Computed values

Crystal & Space group & Case & Functional & Remark & Result & experimental value \\
\hline
Li4NH & C2/c & C substituting for N, 1 in 4 & DFT-PBEsol & - & substitution energy 3.9 eV & - \\
zinc-blende InSb & F-43m & (110) surface, 13.8 Å film & DFT-HSE06 & - & ionization energy 4.9 eV & ionisation energy = 4.84 eV (single crystal, (110) face, 1x1 surface) \\
theta-aluminum(III) oxide(110) & C2/m & 11.4 Å film & CHGNet 0.3.0 (machine-learned potential) & - & surface energy 1.6 J/m2 & Al2O3 (phase not stated): mean surface energy = 0.905 J/m² (face) \\
boron nitride (BN) & - & Sn_B in a sheet, 1 in 16 & HSE06@PBE & doubtful & ionization energy 5.9 eV & - \\
HfZrO4 & P21/c & (001) surface, 10.7 Å film & PET-OMat-S (machine-learned potential) & - & surface energy 1.3 J/m2 & - \\
β-Ga2O3 & C2/m & P substituting for O (site 1 of 3), 1 in 18 & DFT-PBE & - & substitution energy 5.8 eV & - \\
TiMo & Cmmm & (010) surface, 6.9 Å film & DFT-PBEsol & - & calculated band gap 0.0 eV & - \\
AlTa & Cmmm & - & DFT-PBE & - & density of states within about 0.2 eV of the Fermi level 0.358 states/eV per atom; mean Fermi velocity 5.649 10⁵ m/s & - \\